{"formula": "fluorinated m-HfO₂(001) with 7.6 bridging F/nm²", "case": "surface Hf atom (bonded to 4 O and 2 F, and to N of the adsorbate; 0.9 Å below the adsorbate-free surface's top heavy atom; one of 2 alike) beside intact adsorbed HfCp(NMe2)3, at a coverage of 0.95/nm²", "xc": "PBEsol ΔSCF on r2SCAN+rVV10 geometries", "remark": "its lab check passed, but had no case like this; one of several forms of this termination; the surface is metastable, as it has a lower form; less sure for a transition metal in a compound", "Hf 4f7/2 chemical shift referenced to the substrate's own Hf 4f7/2 line [eV]": -0.03}
{"formula": "Ga-Zn-O in the amorphous phase (Ga:Zn at. ratio 5:1)", "case": "O atom (bonded to 2 Ga; 2.50 Å from the defect) at an O vacancy (charge +2; the missing O was bonded to 3 Ga; nearest metals Ga at 2.0 Å, Ga at 2.1 Å, Ga at 2.7 Å, Ga at 2.7 Å and Zn at 3.2 Å)", "xc": "r²SCAN", "remark": "not checked against measurements; a learned potential made the glass; without the cell's charged background, about 0.2 eV higher per unit of positive charge; with the core hole its sign may differ", "O 1s BE shift (initial state only) vs. mean O BE of the defect-free film [eV]": -0.75, "change in the atom's initial-state O 1s binding energy on introducing the defect [eV]": 0.22}
{"formula": "rutile TiO₂", "case": "Ir_Ti center, charge +2, spin 3/2, about D2h symmetry, nucleus: O with 3 Ti at 1.95 to 1.97 Å, 3.54 Å from the atom with the most spin, mean of 4 alike", "xc": "DD-PBE0 on HSE06 geometries", "¹⁷O Fermi contact term [MHz]": -0.78, "axial component of the ¹⁷O hyperfine tensor, (A∥ − A_iso)/2 [MHz]": 0.40, "nuclear quadrupole coupling constant of ¹⁷O [MHz]": 1.55, "net unpaired spin inside the atomic Voronoi polyhedron [electrons]": 0.012}
{"formula": "the reaction C2H6* → 2 CH3* on Pt(111)", "xc": "rev-vdW-DF2", "remark": "this method missed its lab check", "activation energy from the adsorbed reactant [eV]": 2.26, "apparent activation energy relative to the gas-phase reactant [eV]": 1.97}
{"formula": "(0001) surface of β-Si₃N₄ bearing 6.0 NH₂ and 6.0 NH per square nanometer", "case": "gain peak (mostly the N-H stretch of hydrogen-bonded NH bonded to two Si) in the infrared difference spectrum (after less before, reacting groups only, field normal to the surface, 20 cm-1 line width) of the step N-H* + SiPh(OMe)3 → N-SiPh(OMe)2* + MeOH, simulation cell of 1.5 nm²", "xc": "r2SCAN+rVV10", "remark": "such values missed their lab check in r2SCAN+rVV10; the product may have lower forms", "harmonic frequency [1/cm]": 3238}
{"formula": "product complex of the gas-phase reaction Ru(C2H5)Cp(CO)2 + Si(OH)3(Si(OH)3) → Ru(Si(OH)3)Cp(CO)2 + Si(OH)3(CH2CH3)", "case": "singlet; second reactant: a molecular model of an oxygen vacancy, which is an Si-Si bond; surface modeled: silica", "xc": "ωB97X-D3(BJ)", "Ru-C bond length (bond that breaks during the reaction) [Å]": 6.72, "Ru-C MBO (bond broken on reaction)": 0.00, "Si···Si separation for the bond broken by the reaction [Å]": 4.10, "Mayer bond index of the scissile Si–Si bond": 0.00, "Ru-Si bond distance (bond that forms during the reaction) [Å]": 2.33, "Mayer bond order of the new Ru–Si bond made by the reaction": 0.88}
{"formula": "W(110), with half a layer of O in threefold hollows (2×1)", "case": "surface W atom (bonded to 2 O and 10 W, and to C of the adsorbate; 1.1 Å below the adsorbate-free surface's top heavy atom) beside the adsorbed product of the step InMe3 → InMe2* + Me*, coverage 0.88 per nm²", "xc": "r2SCAN+rVV10", "remark": "the product may have lower forms", "length of the shortest tungsten–oxygen bond [Å]": 2.05, "maximum bond distance r_max(W–O) [Å]": 2.11, "length of the shortest tungsten–tungsten bond [Å]": 2.64, "length of the longest tungsten–tungsten bond [Å]": 3.17, "d(W–C_ads) [Å]": 2.47}
{"formula": "amorphous SiO₂ with a surface F coverage of 4.1 nm⁻²", "case": "etch step (*O)2SiF2 + FNO(g) → (*O)SiF3 + *ONO (FNO breaking the Si-O back bond; once the site has reacted with 1 HF), 1.45 nm² slab cell, reaction at the Si with starting bonds of 1.56 and 1.57 Å to F and 1.60 and 1.60 Å to O, of which the 1.60 Å one is cleaved", "xc": "transition-state theory on rev-vdW-DF2//r2SCAN+rVV10", "remark": "r2SCAN+rVV10 missed its lab check on barriers; a lower path may exist; one patch of a glass that a learned potential made; one site of one small amorphous model; the surface is metastable, as it has a lower form", "log10(r/s⁻¹) for barrier crossing per vacant site from the gas at 1 Torr and 25 °C": -0.6, "log10(r/s⁻¹) for barrier crossing per vacant site from the gas at 1 Torr and 250 °C": -0.1, "log10(r/s⁻¹) for barrier crossing per vacant site from the gas at 1 Torr and 600 °C": 0.4, "log10(k/s⁻¹) for barrier crossing from the adsorbed state at 25 °C": 5.4, "log10(k/s⁻¹) for barrier crossing from the adsorbed state at 250 °C": 7.8, "log10(k/s⁻¹) for barrier crossing from the adsorbed state at 600 °C": 9.1}
{"formula": "diamond (C)", "case": "Ag_C center, charge +1, spin 1, about C3v symmetry, nucleus: Ag with 12 C at 1.89 to 2.59 Å, part of the defect, 1.89 Å from the atom with the most spin", "xc": "DD-PBE0 on HSE06 geometries", "remark": "transition-metal guests' couplings missed their lab check; the orbital term is left out, and may be large", "¹⁰⁷Ag dipolar hyperfine coupling T (A_∥ = a_iso + 2T) [MHz]": 21.8}
{"formula": "acid hydrolysis of the Zr–O bond in the ZrO₂ cluster model Zr(OH)₃-OZr(OH)₃ by aqueous H₃O⁺", "case": "microsolvated by 6 additional H2O, c(etchant) = 1 mol/L, bond hydrolysis", "xc": "r2SCAN-D4/SMD//B3LYP-D4", "remark": "this method missed its lab check; the metal has fewer neighbors than in many solids, so may react far more easily than its film; the metal may hold too few waters; ωB97M-V's barriers on metals are below measured ones; forms with a further bridge, which can be much lower, were left out", "Δ‡G at 25 °C (greatest increase from the reactants or any preceding local minimum) [kJ mol⁻¹]": 59.5, "common logarithm of the transition-state theory (TST) rate per bond per second in 1 molar etchant at 25 °C": 2.4}
{"formula": "P-4m2 InAlP₂ doped with 1.4×10²¹ cm⁻³ C (12.5% of the In sites)", "case": "ordered-alloy crystal, periodically repeated neutral dopant, fixed undoped r2SCAN cell, mirror-only (m) site, no spin–orbit coupling", "xc": "r²SCAN", "remark": "not checked against measurements; another form is close in energy, and other methods may prefer it", "shift on doping of the fourth-lowest level into which the conduction band edge splits (minority spin) [eV]": 1.103, "spectral weight of the fourth-lowest level into which the conduction band edge splits (minority spin) [%]": 8}
{"formula": "product complex for the gas-phase protonolysis reaction AlH(CH₃)₂ + H₂O₂ → AlH(CH₃)(OOH) + CH₄", "case": "S = 0", "xc": "ωB97X-D3(BJ)", "entropy difference ΔS vs. free reactants (298 K, 1 bar) [J/(mol K)]": -134.8, "q_Hirshfeld (first reactant fragment) [e]": 0.12}
{"formula": "isolated Pd adatom at a close-packed step edge of Ag(100)", "xc": "transition-state theory on r2SCAN+rVV10", "remark": "this method missed its lab check on barriers; the prefactor is assumed, and may be tenfold off", "per-path rate constant for interlayer exchange down the step at 25 °C [s⁻¹]": 190000, "per-path rate constant for interlayer exchange down the step at 100 °C [s⁻¹]": 5.3e+06, "per-path rate constant for interlayer exchange down the step at 250 °C [s⁻¹]": 2.3e+08, "per-path rate constant for interlayer exchange down the step at 400 °C [s⁻¹]": 1.9e+09}
{"formula": "gaseous CoH2", "case": "name: cobalt dihydride", "xc": "binary-encounter-Bethe (BEB) theory on Hartree-Fock orbitals with an ωB97M-V threshold", "remark": "not checked against measurements; its ionization threshold is unsure", "k_iz (Maxwellian, T_e = 2 eV) [m³/s]": 1.8e-16}
{"formula": "parallel bilayer of H-WTe2 on SnS2 sliding from AbC AbA to AbC BcB stacking", "case": "stacking sequence read from the bottom up, capital letters denote anions, lattice-matched by strain", "xc": "LDA", "remark": "not checked against measurements; rough, as the gap is nearly or fully closed; the LDA lacks long-range dispersion", "interlayer binding energy (in AbC BcB stacking) [meV/Å²]": 14.07}
{"formula": "zinc-blende GaAs", "sg": "#216", "case": "Tiᵢ center, total magnetic moment 2 μB for q = +2 and 3 μB for q = +1", "xc": "HISS", "remark": "this method missed its lab check", "E(2+/1+) - E_VBM [eV]": 0.81, "E_CBM - E(2+/1+) [eV]": 0.91}